Relaxed structures from a DFT study of interstitial Ti in Al7BN8 (Cm)

They can include metastable forms and reference structures, such as a clean host or a free molecule. Learned potentials proposed many of the starting structures, and made any amorphous part.

A periodic cell (Al105B15N120Ti, charge +1, atomic moments summing to 0.8 μB), relaxed in r2SCAN with forces of up to 0.11 eV/Å left:
241
Lattice="9.7746 -9.1373 5.2844 -9.7746 -9.1373 -5.2844 4.8652 -9.1373 -10.5552" pbc="T T T"
Al 0.037 -22.849 -13.148
Al 0.037 -19.793 -13.148
N -1.874 -19.695 -13.087
N -1.872 -16.979 -13.072
Al -4.843 -16.78 -13.135
Al 0.047 -16.792 -13.133
N 0.786 -21.321 -12.302
B -2.448 -18.305 -12.3
N 0.646 -18.298 -12.267
Al -2.389 -15.352 -12.279
N -4.248 -15.262 -12.268
N 0.859 -15.29 -12.271
N 2.899 -21.32 -10.674
N -1.936 -18.286 -10.682
N 2.986 -15.254 -10.668
Al -0.047 -18.278 -10.563
N 3.147 -24.333 -10.521
Al 0.074 -21.32 -10.548
N 3.146 -18.307 -10.521
Al -4.919 -15.251 -10.546
N -1.774 -15.241 -10.539
Al 0.112 -15.242 -10.536
Al 0.007 -12.183 -10.475
N 3.085 -12.183 -10.546
N -1.873 -12.183 -10.39
Al 2.405 -22.882 -9.657
Al 2.405 -19.759 -9.658
N -4.3 -13.729 -9.673
N 5.492 -25.877 -9.621
N 0.554 -19.776 -9.643
N 0.596 -16.795 -9.638
Al 2.478 -16.796 -9.643
N 5.492 -16.764 -9.622
N -4.294 -16.737 -9.643
Al -2.414 -16.735 -9.644
Al -2.412 -13.773 -9.585
N 0.618 -13.708 -9.63
Al 2.492 -13.691 -9.644
N 5.468 -13.734 -9.638
N 0.618 -10.657 -9.63
Al 2.491 -10.675 -9.644
N 5.468 -10.633 -9.638
N 5.481 -22.668 -9.529
N 5.481 -19.973 -9.529
B 6.014 -21.32 -8.634
N 8.127 -23.149 -7.995
N 8.127 -19.491 -7.995
Al 0.041 -19.802 -7.854
Al 0.04 -16.735 -7.862
Al 4.931 -16.724 -7.85
Al -4.837 -13.691 -7.874
Al 0.054 -13.727 -7.854
Al 4.931 -13.685 -7.859
Al -4.837 -10.675 -7.875
Al 4.931 -10.681 -7.858
Al 0.054 -10.639 -7.855
N 2.911 -23.004 -7.811
Al 4.739 -23.006 -7.802
N 2.911 -19.636 -7.811
Al 4.738 -19.635 -7.802
N 3.013 -16.873 -7.8
Al 9.822 -16.712 -7.848
N -1.868 -16.629 -7.805
N 7.903 -16.524 -7.787
N -1.867 -13.865 -7.762
N 7.9 -13.809 -7.803
N 3.019 -13.579 -7.802
N -6.75 -10.784 -7.814
N 3.019 -10.787 -7.802
N -1.867 -10.502 -7.762
N 3.013 -7.493 -7.8
N 5.372 -21.32 -7.197
Ti 7.658 -21.32 -7.153
N 0.63 -21.32 -7.002
Al 2.457 -21.32 -6.982
N 10.274 -21.32 -7.011
N 0.78 -18.257 -7.008
B 2.382 -18.246 -6.994
N 5.527 -18.241 -6.984
Al 7.385 -18.151 -6.994
N 10.634 -18.213 -6.986
N -4.087 -15.227 -7.029
B -2.447 -15.228 -6.991
N 0.638 -15.234 -6.991
Al 2.476 -15.222 -6.985
N 5.682 -15.209 -7.017
B 7.326 -15.199 -7.015
N 10.421 -15.206 -6.982
B -7.331 -12.183 -7.004
N -4.241 -12.183 -7.013
Al -2.4 -12.183 -6.986
N 0.798 -12.183 -7.026
B 2.434 -12.183 -7.006
N 5.52 -12.183 -6.996
Al 7.355 -12.184 -6.983
N 5.682 -9.158 -7.017
N -4.086 -9.139 -7.028
B -2.447 -9.137 -6.991
N 0.639 -9.132 -6.991
Al 2.476 -9.145 -6.984
N 2.953 -18.271 -5.407
N 12.761 -18.249 -5.382
N -1.928 -15.237 -5.389
N 7.839 -15.217 -5.397
N -6.804 -12.183 -5.414
N 2.961 -12.183 -5.413
N -1.928 -9.129 -5.389
N 2.953 -6.095 -5.407
N 3.1 -21.32 -5.263
Al 4.971 -21.32 -5.281
Al 4.855 -18.252 -5.261
N 8.001 -18.263 -5.254
Al 9.886 -18.26 -5.251
Al -0.028 -15.23 -5.279
N 3.122 -15.228 -5.266
Al 4.997 -15.217 -5.261
Al 9.727 -15.226 -5.279
Al -4.903 -12.183 -5.294
N -1.766 -12.183 -5.259
Al 0.11 -12.183 -5.27
Al 4.861 -12.183 -5.283
N 7.986 -12.183 -5.258
N -6.651 -9.136 -5.267
Al -4.772 -9.138 -5.27
Al -0.028 -9.136 -5.279
N 3.122 -9.138 -5.266
Al 4.997 -9.148 -5.261
Al 0.113 -18.258 -5.248
Al 0.113 -6.108 -5.248
N 0.589 -19.816 -4.355
Al 2.468 -19.825 -4.364
N 5.474 -19.775 -4.389
Al -2.407 -16.786 -4.36
N 5.48 -16.766 -4.358
Al 7.361 -16.769 -4.359
Al 2.48 -16.71 -4.37
N 10.372 -16.708 -4.353
Al 12.254 -16.707 -4.359
N -4.288 -13.68 -4.369
Al -2.408 -13.674 -4.377
N 0.6 -13.729 -4.37
Al 2.482 -13.736 -4.383
N 5.479 -13.676 -4.364
Al 7.356 -13.671 -4.365
N 10.329 -13.727 -4.358
N -4.288 -10.686 -4.369
Al -2.408 -10.691 -4.377
N 5.48 -10.689 -4.364
Al 7.357 -10.695 -4.366
Al -7.287 -10.631 -4.377
N 0.6 -10.637 -4.37
Al 2.483 -10.63 -4.383
Al 2.48 -7.656 -4.37
Al -7.26 -7.638 -4.372
N -4.296 -7.587 -4.36
Al -2.407 -7.58 -4.361
N 0.589 -4.55 -4.355
Al 2.468 -4.541 -4.364
Al 7.363 -19.73 -4.3
N 0.604 -16.713 -4.35
N 0.605 -7.653 -4.35
Al 9.816 -16.769 -2.577
Al 0.074 -16.749 -2.574
Al 4.942 -16.737 -2.58
Al 0.062 -13.694 -2.606
Al 4.95 -13.715 -2.589
Al 9.815 -13.7 -2.57
Al 0.062 -10.673 -2.605
Al 4.95 -10.65 -2.589
Al 0.073 -7.617 -2.574
Al 4.942 -7.628 -2.581
Al -4.677 -4.678 -2.638
Al 0.052 -4.58 -2.571
N -1.836 -16.856 -2.515
N 7.907 -16.874 -2.52
N 3.024 -16.625 -2.534
N 3.029 -13.83 -2.545
N -1.855 -13.568 -2.527
N 7.91 -13.584 -2.525
N -1.855 -10.797 -2.527
N 7.91 -10.782 -2.525
N 3.029 -10.535 -2.545
N 3.024 -7.741 -2.534
N -1.836 -7.51 -2.515
N -1.875 -4.691 -2.519
N 3.024 -4.445 -2.529
N 5.722 -12.182 -1.767
N 0.651 -18.268 -1.716
Al 2.492 -18.272 -1.71
B 12.157 -15.257 -1.709
Al -2.379 -15.214 -1.702
N 0.813 -15.199 -1.722
B 2.46 -15.224 -1.731
N 5.534 -15.228 -1.727
Al 7.374 -15.23 -1.701
N 10.555 -15.246 -1.724
B -2.468 -12.183 -1.75
N 0.657 -12.183 -1.722
Al 2.514 -12.183 -1.731
B 7.339 -12.183 -1.743
Al -2.379 -9.152 -1.703
N 0.813 -9.167 -1.722
B 2.46 -9.142 -1.731
N 5.534 -9.137 -1.727
Al 7.373 -9.135 -1.701
B -2.415 -6.141 -1.697
N 0.65 -6.099 -1.716
Al 2.492 -6.094 -1.71
Al -2.439 -3.045 -1.71
N 0.812 -3.046 -1.738
N 2.966 -15.225 -0.176
N 2.966 -9.141 -0.176
Al -0.124 -12.183 -0.096
N 7.885 -12.183 -0.139
Al 0.011 -18.257 0.006
Al 0.158 -15.202 0.034
Al 4.883 -15.224 -0.011
N 8.024 -15.245 0.021
N 3.215 -12.183 -0.04
Al 5.089 -12.183 -0.006
Al 9.766 -12.183 0.004
Al 0.157 -9.165 0.034
Al 4.883 -9.142 -0.012
N 8.023 -9.121 0.021
Al 0.01 -6.11 0.006
N 3.124 -6.093 0.018
Al 5.002 -6.091 0.015
Al 0.11 -3.046 0.013
Al 2.588 -13.671 0.882
N 5.571 -13.736 0.87
Al 7.427 -13.736 0.888
Al 2.588 -10.695 0.883
N 5.571 -10.629 0.869
Al 7.427 -10.629 0.888
Al 2.515 -7.591 0.913
N 5.478 -7.642 0.925
Al 2.487 -4.598 0.907
Al 5.098 -10.549 2.646
Al 9.827 -10.649 2.713
N 7.899 -10.537 2.766
B 7.36 -9.088 3.588

A periodic cell (Al105B15N120Ti, charge +3, atomic moments summing to 0.7 μB), relaxed in r2SCAN with forces of up to 0.14 eV/Å left:
241
Lattice="9.7746 -9.1373 5.2844 -9.7746 -9.1373 -5.2844 4.8652 -9.1373 -10.5552" pbc="T T T"
Al 0.036 -22.847 -13.151
Al 0.036 -19.795 -13.152
N -1.877 -19.688 -13.091
N -1.865 -16.954 -13.087
Al -4.847 -16.791 -13.135
Al 0.055 -16.806 -13.14
N 0.788 -21.321 -12.305
B -2.454 -18.314 -12.295
N 0.646 -18.303 -12.265
Al -2.393 -15.364 -12.262
N -4.242 -15.272 -12.265
N 0.829 -15.288 -12.277
N 2.902 -21.321 -10.674
N -1.939 -18.285 -10.689
N 2.971 -15.257 -10.674
Al 0.068 -21.32 -10.552
Al -0.05 -18.283 -10.565
N 3.153 -24.323 -10.518
N 3.153 -18.319 -10.518
Al -4.925 -15.258 -10.54
Al 0.114 -15.251 -10.529
N -1.771 -15.238 -10.541
Al 0.034 -12.183 -10.464
N 3.073 -12.184 -10.547
N -1.878 -12.183 -10.446
Al 2.397 -22.876 -9.658
Al 2.396 -19.765 -9.658
N -4.293 -13.728 -9.681
N 5.49 -25.881 -9.623
N 0.551 -19.779 -9.641
N 0.596 -16.801 -9.639
Al 2.474 -16.802 -9.643
N 5.49 -16.76 -9.623
N -4.293 -16.736 -9.645
Al -2.414 -16.739 -9.643
Al -2.411 -13.786 -9.578
N 0.611 -13.71 -9.629
Al 2.49 -13.693 -9.641
N 5.461 -13.734 -9.642
N 0.611 -10.656 -9.629
Al 2.49 -10.674 -9.641
N 5.461 -10.633 -9.642
N 5.525 -22.629 -9.512
N 5.525 -20.012 -9.512
B 5.837 -21.32 -8.713
N 8.052 -23.024 -7.947
Al 0.026 -19.804 -7.857
N 8.053 -19.617 -7.947
Al 0.041 -16.737 -7.863
Al 4.928 -16.712 -7.851
Al 9.83 -16.697 -7.855
Al -4.842 -13.691 -7.874
Al 4.93 -13.683 -7.86
Al -4.842 -10.675 -7.874
Al 4.929 -10.683 -7.86
N 2.923 -22.985 -7.814
Al 4.737 -23.038 -7.794
N 2.923 -19.656 -7.814
Al 4.737 -19.602 -7.794
N 3.014 -16.88 -7.8
N -1.868 -16.627 -7.809
N 7.91 -16.55 -7.802
N -1.864 -13.853 -7.771
N 7.898 -13.816 -7.806
Al 0.057 -13.727 -7.849
N 3.018 -13.581 -7.804
N -6.756 -10.785 -7.826
N 3.018 -10.785 -7.804
Al 0.057 -10.64 -7.849
N -1.864 -10.513 -7.771
N 3.014 -7.487 -7.8
N 5.484 -21.32 -7.224
Ti 7.648 -21.32 -7.114
N 0.611 -21.32 -7
Al 2.429 -21.32 -6.984
N 10.254 -21.32 -7.005
N 0.781 -18.263 -7.011
B 2.381 -18.24 -6.987
N 5.533 -18.231 -6.98
N 10.604 -18.215 -6.992
Al 7.382 -18.14 -6.977
N -4.087 -15.224 -7.035
B -2.45 -15.231 -6.995
N 0.64 -15.237 -6.996
Al 2.475 -15.221 -6.985
N 5.685 -15.208 -7.019
B 7.321 -15.19 -7.01
N 10.421 -15.201 -6.98
B -7.338 -12.183 -7.012
N -4.244 -12.183 -7.018
Al -2.403 -12.183 -6.983
N 0.8 -12.183 -7.029
B 2.433 -12.183 -7.006
N 5.519 -12.183 -7
Al 7.353 -12.183 -6.986
N 5.685 -9.158 -7.019
N -4.087 -9.141 -7.036
B -2.45 -9.135 -6.995
N 0.64 -9.129 -6.996
Al 2.475 -9.145 -6.985
N 2.951 -18.273 -5.41
N 12.746 -18.247 -5.389
N -1.928 -15.232 -5.4
N 7.836 -15.219 -5.404
N -6.811 -12.183 -5.422
N 2.96 -12.183 -5.414
N -1.928 -9.134 -5.4
N 2.951 -6.093 -5.41
N 3.098 -21.32 -5.276
Al 0.101 -18.261 -5.253
N 8.003 -18.265 -5.256
Al 4.85 -18.245 -5.256
Al -0.029 -15.23 -5.286
N 3.12 -15.23 -5.266
Al 4.994 -15.217 -5.262
Al 9.725 -15.221 -5.28
Al -4.909 -12.183 -5.297
N -1.763 -12.183 -5.262
Al 0.112 -12.183 -5.274
Al 4.859 -12.183 -5.288
N 7.983 -12.183 -5.262
N -6.65 -9.149 -5.277
Al -4.771 -9.149 -5.276
Al -0.029 -9.137 -5.287
N 3.121 -9.136 -5.267
Al 4.995 -9.149 -5.262
Al 0.101 -6.105 -5.254
Al 4.95 -21.32 -5.242
Al 9.888 -18.253 -5.245
N 0.575 -19.819 -4.36
Al 2.453 -19.824 -4.37
N 5.481 -19.776 -4.396
Al -2.403 -16.776 -4.367
N 5.481 -16.767 -4.36
Al 7.36 -16.764 -4.358
N 0.595 -16.716 -4.355
Al 2.471 -16.709 -4.375
N 10.371 -16.703 -4.355
Al 12.25 -16.702 -4.358
N -4.288 -13.676 -4.371
Al -2.41 -13.672 -4.383
N 0.603 -13.732 -4.378
Al 2.485 -13.736 -4.388
N 5.475 -13.676 -4.367
Al 7.351 -13.67 -4.37
N 10.326 -13.725 -4.357
N -4.288 -10.69 -4.371
Al -2.41 -10.694 -4.383
N 5.475 -10.69 -4.368
Al 7.351 -10.697 -4.37
Al -7.292 -10.637 -4.382
N 0.603 -10.635 -4.378
Al 2.485 -10.63 -4.388
Al -7.263 -7.67 -4.377
Al 2.471 -7.657 -4.375
N -4.29 -7.601 -4.363
Al -2.403 -7.59 -4.367
N 0.595 -7.65 -4.356
N 0.575 -4.547 -4.36
Al 2.453 -4.542 -4.37
Al 7.364 -19.717 -4.293
Al 0.065 -16.757 -2.582
Al 9.816 -16.766 -2.578
Al 4.938 -16.742 -2.586
Al 0.061 -13.698 -2.622
Al 4.949 -13.72 -2.596
Al 9.8 -13.699 -2.573
Al 0.061 -10.668 -2.622
Al 4.949 -10.645 -2.596
Al 0.065 -7.61 -2.582
Al 4.939 -7.624 -2.586
Al -4.674 -4.668 -2.629
Al 0.041 -4.579 -2.576
N -1.846 -16.858 -2.515
N 7.907 -16.877 -2.524
N 3.018 -16.624 -2.537
N 3.028 -13.835 -2.537
N -1.853 -13.568 -2.53
N 7.897 -13.581 -2.525
N -1.853 -10.798 -2.53
N 7.897 -10.784 -2.525
N 3.028 -10.531 -2.537
N 3.018 -7.743 -2.537
N -1.847 -7.509 -2.515
N -1.9 -4.693 -2.521
N 3.019 -4.444 -2.541
B 2.458 -15.236 -1.754
B -2.471 -12.183 -1.764
N 5.7 -12.183 -1.766
B 2.458 -9.13 -1.754
N 0.642 -18.271 -1.721
Al 2.485 -18.278 -1.717
B 12.155 -15.263 -1.702
Al -2.381 -15.208 -1.705
N 0.816 -15.201 -1.726
N 5.532 -15.233 -1.734
Al 7.371 -15.234 -1.709
N 10.556 -15.24 -1.727
N 0.663 -12.183 -1.745
Al 2.515 -12.183 -1.74
B 7.324 -12.183 -1.744
Al -2.381 -9.158 -1.705
N 0.816 -9.166 -1.726
N 5.532 -9.132 -1.734
Al 7.371 -9.132 -1.709
B -2.424 -6.14 -1.704
N 0.642 -6.096 -1.721
Al 2.485 -6.089 -1.717
Al -2.437 -3.046 -1.708
N 0.8 -3.046 -1.743
N 2.976 -15.257 -0.17
Al -0.138 -12.184 -0.151
N 2.976 -9.109 -0.17
N 7.851 -12.183 -0.134
Al 0.001 -18.265 -0.001
Al 4.9 -15.255 -0.024
Al 0.147 -15.232 0.012
N 8.008 -15.244 0.019
N 3.177 -12.183 -0.006
Al 5.077 -12.183 -0.01
Al 9.741 -12.183 0.004
Al 0.147 -9.134 0.012
Al 4.9 -9.111 -0.024
N 8.008 -9.122 0.019
Al 0 -6.102 -0.001
N 3.125 -6.08 0.007
Al 5.004 -6.079 0.009
Al 0.104 -3.047 0.01
Al 2.632 -13.728 0.824
Al 2.632 -10.638 0.825
N 5.524 -13.744 0.876
Al 7.403 -13.742 0.887
N 5.524 -10.622 0.876
Al 7.403 -10.624 0.887
Al 2.511 -7.559 0.907
N 5.485 -7.628 0.922
Al 2.483 -4.592 0.902
Al 9.815 -10.651 2.708
Al 5.101 -10.56 2.656
N 7.875 -10.536 2.763
B 7.351 -9.089 3.581

A periodic cell (Al105B15N120Ti, charge +4), relaxed in r2SCAN with forces of up to 0.18 eV/Å left:
241
Lattice="9.7746 -9.1373 5.2844 -9.7746 -9.1373 -5.2844 4.8652 -9.1373 -10.5552" pbc="T T T"
Al 0.033 -22.845 -13.139
Al 0.025 -19.812 -13.14
N -1.892 -19.676 -13.081
N -1.879 -16.9 -13.094
Al -4.872 -16.827 -13.124
Al 0.015 -16.828 -13.142
N 0.795 -21.324 -12.291
B -2.47 -18.329 -12.27
N 0.623 -18.31 -12.264
Al -2.479 -15.355 -12.258
N 0.879 -15.38 -12.207
N -4.323 -15.304 -12.24
N 2.96 -21.33 -10.652
N -1.944 -18.272 -10.695
N 2.957 -15.339 -10.655
Al -0.051 -18.295 -10.553
N -1.786 -15.206 -10.569
Al 4.87 -27.391 -10.546
N 3.16 -24.317 -10.497
Al 0.063 -21.315 -10.548
Al 4.831 -21.274 -10.538
N 3.106 -18.317 -10.508
Al -4.96 -15.268 -10.504
Al 0.082 -15.261 -10.488
N 3.06 -12.174 -10.526
N -1.776 -12.172 -10.368
Al 0.15 -12.18 -10.338
Al 2.373 -22.857 -9.687
N -4.288 -13.744 -9.656
N 5.493 -25.893 -9.6
N 0.57 -19.781 -9.64
Al 2.431 -19.794 -9.632
N 5.518 -19.815 -9.631
Al 2.454 -16.867 -9.564
N 0.576 -16.805 -9.617
N -4.3 -16.739 -9.629
Al -2.424 -16.732 -9.643
N 5.481 -16.739 -9.632
N 0.644 -13.747 -9.594
Al 2.515 -13.717 -9.623
N 5.426 -13.736 -9.642
N 0.652 -10.622 -9.584
Al 2.526 -10.639 -9.595
N 5.448 -10.628 -9.63
Al -2.417 -13.786 -9.549
N 5.571 -22.738 -9.427
B 6.292 -22.247 -8.182
N 7.625 -22.841 -7.995
Al 0.019 -19.793 -7.87
Al 4.871 -19.765 -7.904
N 8.068 -19.651 -7.938
Al 4.942 -16.773 -7.852
Al 9.82 -16.678 -7.852
Al -4.857 -13.691 -7.857
Al -4.843 -10.685 -7.874
Al 4.516 -23.142 -7.763
N 2.776 -22.98 -7.815
N 2.996 -19.673 -7.804
N 3.028 -16.899 -7.768
Al 0.038 -16.746 -7.836
N -1.869 -16.61 -7.815
N 7.904 -16.563 -7.803
N -1.856 -13.854 -7.759
N 7.887 -13.823 -7.808
Al 0.064 -13.74 -7.808
Al 4.93 -13.711 -7.846
N 3.021 -13.598 -7.795
N -6.762 -10.786 -7.82
N 3.025 -10.784 -7.773
Al 4.932 -10.696 -7.841
Al 0.057 -10.637 -7.808
N 2.986 -7.482 -7.78
N -1.862 -10.511 -7.745
N 5.554 -21.476 -7.184
N 0.605 -21.3 -7.009
Al 2.418 -21.284 -6.984
Ti 8.109 -21.269 -6.965
N 10.199 -21.318 -6.964
N 0.8 -18.277 -7.012
B 2.422 -18.271 -6.981
N 5.544 -18.321 -7.006
Al 7.376 -18.157 -6.971
N 10.61 -18.188 -6.98
N -4.092 -15.22 -7.021
B -2.448 -15.22 -6.98
N 0.648 -15.249 -6.971
Al 2.486 -15.239 -6.964
N 5.681 -15.244 -7.02
B 7.312 -15.211 -7.01
N 10.422 -15.198 -6.97
B -7.352 -12.174 -7.014
N -4.249 -12.186 -7.005
Al -2.407 -12.186 -6.962
N 0.801 -12.189 -7.008
B 2.434 -12.191 -6.978
N 5.514 -12.202 -6.994
Al 7.346 -12.192 -6.983
N -4.09 -9.15 -7.027
N 5.678 -9.17 -6.999
B -2.454 -9.143 -6.983
N 0.632 -9.13 -6.962
Al 2.464 -9.146 -6.959
N 2.961 -18.291 -5.403
N 12.755 -18.227 -5.371
N -1.922 -15.22 -5.393
N 7.828 -15.231 -5.405
N -6.831 -12.182 -5.42
N 2.954 -12.19 -5.403
N -1.938 -9.135 -5.369
N 2.909 -6.094 -5.399
Al 4.978 -21.355 -5.264
N 3.11 -21.332 -5.282
Al 4.861 -18.292 -5.286
N 8.02 -18.282 -5.253
Al 0.117 -18.246 -5.26
Al -0.021 -15.227 -5.26
N 3.127 -15.236 -5.251
Al 5.001 -15.239 -5.259
Al 9.712 -15.223 -5.276
Al -4.92 -12.187 -5.286
Al 4.855 -12.196 -5.279
N 7.977 -12.176 -5.264
N -6.646 -9.155 -5.268
Al -4.766 -9.16 -5.266
Al -0.042 -9.147 -5.253
Al 9.902 -18.24 -5.232
N -1.764 -12.187 -5.247
Al 0.111 -12.19 -5.242
N 3.102 -9.128 -5.244
Al 4.974 -9.15 -5.242
Al 0.082 -6.102 -5.239
N 0.577 -19.807 -4.361
Al 2.466 -19.831 -4.371
N 5.501 -19.812 -4.394
Al -2.401 -16.755 -4.364
N 5.483 -16.803 -4.372
Al 7.36 -16.775 -4.362
Al 2.485 -16.724 -4.375
N -4.296 -13.678 -4.36
Al -2.414 -13.672 -4.364
Al 2.487 -13.746 -4.369
N 5.479 -13.691 -4.367
Al 7.356 -13.672 -4.372
N 10.307 -13.725 -4.368
N -4.294 -10.698 -4.357
Al -2.412 -10.706 -4.361
N 5.462 -10.694 -4.366
Al 7.335 -10.691 -4.382
Al -7.301 -10.636 -4.375
Al 2.477 -10.633 -4.372
Al -7.267 -7.678 -4.379
Al 2.436 -7.658 -4.352
N 0.54 -4.526 -4.372
Al 2.422 -4.529 -4.367
Al 7.371 -19.702 -4.262
N 0.608 -16.716 -4.341
N 10.366 -16.697 -4.339
Al 12.241 -16.688 -4.344
N 0.604 -13.733 -4.341
N 0.596 -10.643 -4.344
N -4.281 -7.61 -4.339
Al -2.408 -7.593 -4.344
N 0.551 -7.643 -4.33
N -1.988 -4.281 -2.734
Al 4.949 -16.751 -2.593
Al 9.801 -16.781 -2.566
Al 0.077 -16.734 -2.569
Al 0.066 -13.686 -2.572
Al 4.963 -13.72 -2.593
Al 9.813 -13.693 -2.576
N 7.888 -10.76 -2.555
Al 0.075 -10.683 -2.569
Al 4.941 -10.639 -2.591
Al 4.921 -7.614 -2.57
Al -3.895 -4.662 -2.59
Al -0.045 -4.511 -2.606
N 7.898 -16.894 -2.52
N -1.839 -16.82 -2.507
N 3.029 -16.626 -2.54
N 3.041 -13.836 -2.519
N -1.85 -13.564 -2.513
N 7.903 -13.581 -2.531
N -1.844 -10.825 -2.517
N 3.023 -10.52 -2.531
N 2.993 -7.716 -2.524
Al 0.064 -7.609 -2.55
N 2.999 -4.427 -2.541
N -1.873 -7.555 -2.432
B 2.48 -15.255 -1.769
N 5.696 -12.175 -1.76
B 7.332 -12.132 -1.772
Al 2.498 -18.271 -1.712
N 0.657 -18.245 -1.704
N 10.511 -15.257 -1.708
B 12.091 -15.294 -1.676
Al -2.378 -15.191 -1.687
N 0.835 -15.202 -1.7
N 5.545 -15.24 -1.733
Al 7.381 -15.241 -1.726
B -2.44 -12.201 -1.746
N 0.666 -12.196 -1.666
Al 2.51 -12.168 -1.745
Al -2.408 -9.251 -1.67
N 0.808 -9.138 -1.726
B 2.446 -9.111 -1.733
N 5.529 -9.125 -1.732
Al 7.366 -9.115 -1.719
Al 2.439 -6.057 -1.719
N 0.571 -6.038 -1.743
N 0.766 -3.02 -1.744
Al -2.347 -2.818 -1.685
B -2.508 -6.586 -1.445
N 3.027 -15.307 -0.189
N 7.862 -12.107 -0.225
N 2.994 -9.098 -0.165
Al 4.938 -15.276 -0.017
Al 0.16 -15.236 0.042
N 7.987 -15.24 0.03
N 3.174 -12.152 -0.006
Al 5.061 -12.163 -0.003
Al 9.748 -12.152 -0.018
Al 0.118 -9.133 0.022
Al 4.893 -9.103 -0.025
N 8.021 -9.088 0.003
Al 0.005 -6.114 0.001
N 3.099 -6.073 0.001
Al 4.984 -6.077 0.017
Al 0.115 -3.039 0.021
Al 2.708 -13.755 0.671
Al 7.431 -13.641 0.712
Al 2.522 -10.618 0.811
N 5.509 -13.743 0.898
N 5.557 -10.615 0.872
Al 7.429 -10.586 0.863
Al 2.497 -7.562 0.901
N 5.485 -7.625 0.929
Al 2.464 -4.593 0.907
Al 5.139 -10.494 2.623
Al 9.849 -10.602 2.703
N 7.888 -10.387 2.763
B 7.376 -9.023 3.56

A periodic cell (Al42B6N48Ti, charge +4), relaxed in r2SCAN with forces of up to 0.28 eV/Å left:
97
Lattice="9.7657 0 0.0055 4.8829 -9.1373 0.0027 -0.0177 0 -10.5579" pbc="T T T"
Al 9.877 -9.123 -10.55
Al 4.952 -6.151 -10.531
Al 9.805 -3.062 -10.484
N 5.469 -1.579 -9.752
Al 12.259 -7.607 -9.657
N 5.472 -4.574 -9.74
Al 7.351 -4.577 -9.703
Al 2.46 -1.543 -9.666
Al 7.359 -1.544 -9.692
N 10.369 -1.527 -9.652
N 5.487 -7.668 -9.633
Al 7.359 -7.744 -9.609
N 10.384 -7.607 -9.649
Al 12.207 -4.667 -9.61
N 10.336 -4.618 -9.645
Al 4.931 -4.63 -7.966
Al 4.928 -1.472 -7.985
Al 4.941 -7.606 -7.864
Al 9.841 -7.628 -7.889
Al 9.84 -4.571 -7.867
N 7.924 -4.445 -7.864
N 7.939 -1.645 -7.876
Al 9.865 -1.524 -7.88
N 7.922 -7.762 -7.817
N 12.798 -7.474 -7.816
N 3.034 -4.704 -7.802
N 3.042 -1.434 -7.821
N 5.746 -3.045 -7.249
B 7.407 -3.02 -7.181
N 5.55 -0.022 -7.052
N 5.715 -9.129 -7.037
B 7.333 -9.101 -7.027
Al 12.275 -9.134 -7.031
N 5.529 -6.068 -7.004
Al 7.371 -6.107 -7.037
N 10.588 -6.105 -7.037
B 12.208 -6.125 -7.026
Al 2.53 -3.062 -6.993
N 10.457 -3.048 -7.004
N 7.805 -2.989 -5.558
N 7.865 -9.103 -5.477
Al 9.753 -9.096 -5.355
N 12.721 -6.093 -5.403
Ti 5.26 -3.028 -5.433
Al 5.028 -9.103 -5.297
N 12.93 -9.094 -5.311
Al 4.85 -6.107 -5.29
N 8.006 -6.109 -5.303
Al 9.869 -6.128 -5.313
Al 9.747 -3.013 -5.34
N 3.234 -3.076 -5.117
Al 7.542 -4.531 -4.562
Al 2.481 -1.435 -4.467
N 5.512 -7.573 -4.363
Al 7.378 -7.575 -4.382
N 10.364 -7.648 -4.366
Al 12.259 -7.648 -4.384
Al 12.087 -4.628 -4.431
N 10.255 -4.54 -4.415
N 5.603 -1.461 -4.431
N 10.377 -1.547 -4.377
Al 7.496 -1.439 -4.436
N 5.513 -4.583 -4.307
Al 3.988 -3.198 -3.119
N 7.864 -4.317 -2.754
N 3.339 -1.44 -2.796
Al 4.958 -7.689 -2.607
Al 9.844 -7.55 -2.587
Al 9.728 -4.557 -2.622
Al 9.847 -1.513 -2.593
N 7.913 -1.262 -2.563
Al 5.23 -1.248 -2.63
N 12.835 -7.695 -2.539
N 7.938 -7.533 -2.476
Al 6.048 -4.737 -2.534
N 2.798 -4.409 -2.524
N 5.485 -3.035 -1.877
N 10.684 -8.983 -1.697
B 12.288 -9.017 -1.705
N 5.829 -6.291 -1.654
Al 12.24 -6.114 -1.715
N 10.382 -6.034 -1.748
N 10.498 -3.076 -1.693
Al 7.435 -2.829 -1.737
N 0.719 -0.051 -1.747
Al 2.564 -0.11 -1.748
B 2.159 -3.425 -1.478
B 7.296 -6.624 -1.445
N 2.911 -3.138 -0.174
N 12.795 -9.132 -0.149
N 7.887 -6.21 -0.117
Al 4.842 -3.085 -0.084
Al 9.787 -6.125 -0.007
N 12.881 -6.107 0
N 7.967 -3.06 -0.025
N 3.142 -0.068 -0.006
Al 0.036 -0.025 -0.017
